When GaSb:Sn (F-43m, N_Sn = 5.5×10²⁰ cm⁻³, 3.12% of Sb sites) (periodic array of neutral dopants, at the undoped r2SCAN+rVV10 lattice, no spin-orbit coupling) is calculated with r2SCAN meta-GGA (remark: the same calculation in HSE06 missed its lab check), the absorption-edge blueshift is 0.458 eV, the m*h,opt is 0.318 m₀ and the unscreened plasma frequency is 1.54 eV.

We ran HSE06 on r²SCAN geometries on CdTe:Br (F-43m, N_Br = 9.0×10²⁰ cm⁻³, 6.25% of Te sites) (periodic array of neutral dopants, at the undoped r2SCAN+rVV10 lattice, no spin-orbit coupling) (remark: this method missed its lab check) and found that its optical bandgap increase with EF raised rigidly in the undoped host bands to give the same electron count is 1.327 eV, its optical mass m_opt of the unperturbed host bands filled to the same electron concentration is 0.359 m₀ and its bare plasma energy for the same number of electrons in the rigid bands of the undoped host is 1.86 eV.

We ran TASK on r²SCAN geometries on InSb (F-43m) with Ge on 6.25% of the In sites (9.0×10²⁰ cm⁻³) (periodic array of neutral dopants, at the undoped r2SCAN+rVV10 lattice, no spin-orbit coupling) (remark: the same calculation in HSE06 missed its lab check) and found that its optical bandgap increase with EF raised rigidly in the undoped host bands to give the same electron count is 1.219 eV, its optical mass m_opt of the unperturbed host bands filled to the same electron concentration is 0.215 m₀ and its bare plasma energy for the same number of electrons in the rigid bands of the undoped host is 2.40 eV.